reaction Al(CH3CH(CH2)CH3)3I* + Cu* → Al(CH3CH(CH2)CH3)2I* + Cu(CH3CH(CH2)CH3)* on Al-terminated θ-CuAl2(001) / harmonic transition-state theory on optB88-vdW//rev-vdW-DF2 (remark: the same calculation in rev-vdW-DF2 missed its lab check on barriers; the saddle is only one stage's, and another may be higher; DFT didn't follow the whole path; the saddle is mainly another motion than the bond's breaking) / log10(k$_{rev}$/s⁻¹) at 300 °C, per site at unit coverages: 4.3
hydroxylated monoclinic ZrO2(-111), with 4.5 bridging OH per nm², reaction O-[C4H12NSi]* + Ru(EtCp)2 → O-Ru(EtCp)* + [C4H12NSi]EtCp* (Ru(EtCp)2 = bis(ethylcyclopentadienyl)ruthenium) at a full inhibitor layer of bis(dimethylamino)dimethylsilane (bound by SiMe2(NMe2)2 + H* → SiC4H12N* + C2H7N; 2.3 per nm²), less one molecule per cell,, 1.33 nm² cell / ωB97M-V//r²SCAN+rVV10 (remark: not checked against measurements; from a constrained structure, not a true saddle) / ΔE‡ relative to the separated reactants: 6.07 eV / activation barrier from the adsorbed state: 7.41 eV
gas-phase reaction In(acnac) → In + acnac, acnac: 4-methylamino-3-penten-2-onato / ωB97M(2)//PBE0-D3(BJ) (remark: not checked against measurements; spin-orbit coupling is treated only roughly) / bond dissociation enthalpy (BDE) at 298 K: 352.9 kJ mol⁻¹
amorphous-phase In$_2$O$_3$, In atom (bonded to 5 O; 3.95 Å from the defect) at an O vacancy (charge +2; the missing O was bonded to 4 In; nearest metals In at 2.2 Å, In at 2.4 Å, In at 2.4 Å, In at 2.7 Å and In at 4.0 Å) / HSE06 on r²SCAN geometries (remark: such values missed their lab check, which had only other elements; a learned potential made the glass; the sign means little, as η is near 1) / QCC C_Q for In-115: 140 MHz
ABC-type thermal ALD of Mo on Mo(321) (A = MoOCl$_4$, B = O$_2$, C = H$_2$), doses: 10 Pa for 2 s then 100 Pa for 10 s then 100 Pa for 10 s, with 5 s purges / a mean-field microkinetic model on r²SCAN+rVV10//rev-vdW-DF2 (worse than guessing on published processes) (remark: this model missed its lab check; every site acts as a step edge in the model; saturation is unsure, as dense layers rebuild the surface; no growth of Mo, with solid MoO2 favoured; that may be false, as this functional puts deposition too far uphill) / net areal density of Mo atoms added per cycle at 100 °C: 0.00 atoms/nm² / net areal density of Mo atoms added per cycle at 200 °C: 0.00 atoms/nm² / net areal density of Mo atoms added per cycle at 300 °C: 0.00 atoms/nm² / net areal density of Mo atoms added per cycle at 400 °C: 0.00 atoms/nm²
OSiO* → SiO* + O* on Ni/Si-terminated NiSi(111) / r²SCAN+rVV10//rev-vdW-DF2 (remark: not checked against measurements) / ΔE$_{rxn}$ (species adsorbed separately): -0.51 eV
cyclo[CH2CH2CH2CH2CH2] adsorbed on Al-terminated γ-TiAl(110) / r²SCAN+rVV10//rev-vdW-DF2 (remark: the same calculation in rev-vdW-DF2 missed its lab check; the slab's lower magnetic state isn't used) / adsorption energy E$_{ads}$ (negative = bound): -0.35 eV / energy of formation from CH$_4$(g) and H$_2$(g): 3.58 eV
the reaction CHC(C)C(CH3)CO* → CCC(CH3)CO* + CH* on Ru(10-15) / harmonic transition-state theory on RPBE//rev-vdW-DF2 / decadic logarithm of the forward rate coefficient in s⁻¹ at 200 °C: -3.1 / decadic logarithm of the forward rate coefficient in s⁻¹ at 300 °C: -0.4 / decadic logarithm of the forward rate coefficient in s⁻¹ at 400 °C: 1.5 / log10(k$_{rev}$/s⁻¹) at 300 °C, per site at unit coverages: -1.3